Simulation summary

At the hybrid DFT (HSE06) level, W on Hf's site next to a vacancy of O in monoclinic HfO2 in P21/c (charge -2, spin 1, on the O site with 3 Hf at a mean 2.08 Å, about C1 symmetry, nucleus: Hf with 7 O at 2.04 to 2.25 Å, 3.83 Å from the atom with the most spin) (remark: hardly checked against measurements for such a metal; the ground state is unsure; the isotropic part lacks core polarization) shows a ¹⁷⁷Hf Fermi contact hyperfine interaction of 6.22 MHz and an axial part (A∥ − A_iso)/2 of the ¹⁷⁷Hf hyperfine tensor of -0.24 MHz.

At the PBEsol on HSE06 geometries level, the calcium–hafnium complex (Ca_Al–Hf_Al) in corundum (Al2O3) (charge -1, spin 1/2, about C3 symmetry, nucleus: Hf with 6 O at 2.06 to 2.13 Å, part of the defect and with the most spin) (remark: hardly checked against measurements for such a metal; the orbital term is left out, and may be large; the isotropic part lacks core polarization) shows a ¹⁷⁷Hf Fermi contact hyperfine interaction of 96.6 MHz and an axial part (A∥ − A_iso)/2 of the ¹⁷⁷Hf hyperfine tensor of 13.3 MHz.

According to hybrid DFT (HSE06), the aluminum–titanium complex (Al_Si–Ti_Hf) in HfSiO4 in I41/amd (charge +2, spin 3/2, about C1 symmetry, nucleus: Hf with 8 O at 2.05 to 2.31 Å, 4.05 Å from the atom with the most spin) (remark: hardly checked against measurements for such a metal; the isotropic part lacks core polarization) has a ¹⁷⁷Hf Fermi contact hyperfine interaction of -6.06 MHz and an axial part (A∥ − A_iso)/2 of the ¹⁷⁷Hf hyperfine tensor of 0.21 MHz.

At the PBEsol on HSE06 geometries level, the tungsten–hydrogen complex (W_Hf–H_i) in HfZrO4 in Pc (polar orthorhombic phase, Hf and Zr in alternate (001) planes, charge +1, spin 1, about C1 symmetry, nucleus: Hf with 7 O at 2.04 to 2.24 Å, 3.42 Å from the atom with the most spin) (remark: hardly checked against measurements for such a metal; the isotropic part lacks core polarization) shows a ¹⁷⁷Hf Fermi contact hyperfine interaction of 11.1 MHz and an axial part (A∥ − A_iso)/2 of the ¹⁷⁷Hf hyperfine tensor of 0.47 MHz.

According to DD-PBE0 on HSE06 geometries, the hafnium–hydrogen complex (Hf_Y–H_i) in bixbyite Y2O3 (charge -1, spin 1/2, on the Y site with 6 O at a mean 2.28 Å, about C1 symmetry, nucleus: Hf with 6 O at 2.06 to 2.14 Å, part of the defect, 3.52 Å from the atom with the most spin) (remark: hardly checked against measurements for such a metal; the isotropic part lacks core polarization) has a ¹⁷⁷Hf Fermi contact hyperfine interaction of 13.1 MHz and an axial part (A∥ − A_iso)/2 of the ¹⁷⁷Hf hyperfine tensor of 0.21 MHz.

At the hybrid DFT (HSE06) level, the hafnium–hafnium complex (Hf_La–Hf_La) in hexagonal La2O3 (charge +1, spin 1/2, about C1 symmetry, nucleus: Hf with 5 O at 2.02 to 2.12 Å, part of the defect and with the most spin) (remark: this charge is never the stable one; the isotropic part lacks core polarization) shows a ¹⁷⁷Hf Fermi contact hyperfine interaction of 11.4 MHz and an axial part (A∥ − A_iso)/2 of the ¹⁷⁷Hf hyperfine tensor of 5.33 MHz.